Task: estimate the r2SCAN+rVV10 result for K3Os(SO2)(CN)4·H2O (P-1).
Answer: SOC-corrected cohesive energy 5.02 eV/atom

Task: estimate the r2SCAN+rVV10 result for C6H14Cl6N2Pt (R-3m, rhombohedral).
Answer: SOC-corrected cohesive energy 3.89 eV/atom

Task: estimate the r2SCAN result for Na3HfV2S6 (C2/m, monoclinic).
Answer: SOC-corrected cohesive energy 4.54 eV/atom

Q: What does r2SCAN give for Li3Ca2TaO6 (C2/m)?
A: The SOC-corrected cohesive energy is 5.63 eV/atom.